Simulation summary

| compound | case | method | remark | result |
|---|---|---|---|---|
| α-cristobalite SiO$_{2}$(101) slab bearing 4.9 single silanols (≡Si-OH) per square nanometer of surface | band of the umbrella of CH3 bonded to C (mixed with the bend of CH bonded to two C and Ru; C-C stretch of CH bonded to two C and Ru; 2 modes per cell) at the reacting site before the step O-Ru(EtCp)* + N2H4 → O-Ru(NHNH2)* + EtCpH (earlier: Ru(EtCp)(dmpd) binds at O-H and loses dmpd as Hdmpd; dmpd = 2,4-dimethylpentadienyl), 1.6 nm² cell | rev-vdW-DF2 | not checked against measurements | integrated IR absorption intensity per cell, polarised along the surface normal 0.2 km/mol |
| Ru(0001) + 1/4 ML O (hcp hollows, 2×2) | band of the symmetric C-H stretch of CH3 bonded to Si (3 modes per cell) at the reacting site after the step SiMe3(NMe2) → SiMe3* + NMe2*, 1.0 nm² cell | rev-vdW-DF2 | not checked against measurements; the product may have lower forms | integrated IR absorption intensity per cell, polarised along the surface normal 5.3 km/mol |
| hydroxylated α-Al2O3(0001), with 15.3 bridging OH per nm² | band of the O-H stretch of hydrogen-bonded OH bonded to two Al (the higher in wavenumber of 2 such; one mode per cell) at the reacting site before the step O-SiMe3* + AlMe3 → O-AlMe2* + SiMe4 (earlier: SiMe3(NMe2) binds at O-H and loses NMe2 as HNMe2), 1.4 nm² cell | DFT (PBEsol) | not checked against measurements; rough, from few k-points | IR intensity per cell summed over both in-plane directions 110 km/mol |
| clean Ir(111) surface | band of the symmetric C-H stretch of CH3 bonded to C (the higher in wavenumber of 2 such; one mode per cell) at the reacting site before the step ZnEt* → Zn* + Et* (earlier: ZnEt2 dissociates at its bond to Et), 1.0 nm² cell | r2SCAN+rVV10 | not checked against measurements; noisy force constants | integrated IR absorption intensity per cell, polarised along the surface normal 2.6 km/mol |
| β-Si$_{3}$N$_{4}$(0001) (NH$_{2}$: 6.0 nm⁻², NH: 6.0 nm⁻²) | band of the skeletal bend at Si bonded to C, N and two O (mixed with the skeletal bend at CH bonded to two C; the 3rd highest in wavenumber of 3 such; one mode per cell) at the reacting site after the step N-H* + SiPh(OMe)3 → N-SiPh(OMe)2* + MeOH, 1.5 nm² cell | DFT (PBEsol) | not checked against measurements; the product may have lower forms; less sure, as it couples to atoms that were held; rough, from few k-points | IR intensity per cell summed over both in-plane directions 0.4 km/mol |
| hydroxylated monoclinic HfO$_{2}$($\bar{1}$11) slab carrying 2.3 bridging and 2.3 terminal OH groups per square nanometer | band of the symmetric C-F stretch of CF bonded to C and two F (mixed with the skeletal bend at C bonded to C and two O; C-C stretch of C bonded to C and two O; one mode per cell) at the reacting site after the step OH* + CF3COOH → O2CCF3* + H2O, 1.3 nm² cell | r2SCAN+rVV10 | not checked against measurements; the product may have lower forms | integrated IR absorption intensity per cell, polarised along the surface normal 16 km/mol |
| (2×1) Si(001) with H termination everywhere else | band of the Si-H stretch of SiH bonded to three Si (one mode per cell) at the reacting site after the step Ge2H6(g) → Ge2H5* + H* (at the two atoms of one dimer (bare Si and bare Si)), 2.4 nm² cell | r2SCAN+rVV10 | not checked against measurements; the product may have lower forms | integrated IR absorption intensity per cell, polarised along the surface normal 25 km/mol |
| clean p(2×2)-reconstructed Ge(100) surface with asymmetric dimers | band of the antisymmetric C-H stretch of CH3 bonded to N (the higher in wavenumber of 2 such; 6 modes per cell) at the reacting site after the step Hf(NEtMe)4 → Hf(NEtMe)3* + NEtMe*, 1.3 nm² cell | rev-vdW-DF2 | not checked against measurements; the product may have lower forms | integrated IR absorption intensity per cell, polarised along the surface normal 21 km/mol |
| amorphous InGaZnO$_{4}$ with 6.9 OH/nm² | band of the bend of OH bonded to Ga and In (the 3rd highest in wavenumber of 3 such; one mode per cell) at the reacting site after the step O-H* + O-SiH2(NEt2)* → (O)2SiH2* + HNEt2 (earlier: SiH2(NEt2)2 binds at O-H and loses NEt2 as HNEt2), 1.2 nm² cell | rev-vdW-DF2 | not checked against measurements; one small patch, and a learned potential made the glass; the product may have lower forms | integrated IR absorption intensity per cell, polarised along the surface normal 0.1 km/mol |
| clean Mo(110) surface | band of the O-C stretch of CH3 bonded to O (one mode per cell) at the reacting site before the step OMe* → O* + CH3* (earlier: OMe is adsorbed alone), 1.1 nm² cell | r2SCAN+rVV10 | not checked against measurements | integrated IR absorption intensity per cell, polarised along the surface normal 48 km/mol |